Calculated properties

We ran PBE0@PBE on 3C-gallium monophosphide (external pressure of 1 GPa) and found that its computed bandgap energy is 2.88 eV. When GaP (zincblende, F-43m) at ambient pressure is measured, the band gap is 2.25 eV (indirect).
We ran GW (G₀W₀@PBE) on rock-salt barium monoselenide ((001) plane strained biaxially by -2%) and found that its computed bandgap energy is 2.98 eV. In the lab, unstrained BaSe (NaCl structure, Fm-3m) shows a band gap of 3.42 eV (2 K, indirect, X-Gamma).
When AGS (I-42d) (at the lattice parameters of AgGaSe2) is calculated with DFT (PBE), the computed bandgap energy is 0.52 eV. In the lab, unstrained AgGaS2 (I-42d) shows a band gap of 2.73 eV (direct).
We ran r2SCAN meta-GGA on ScAlN2 (P-4m2) ((001) plane strained biaxially by -1%) and found that its computed bandgap energy is 2.64 eV.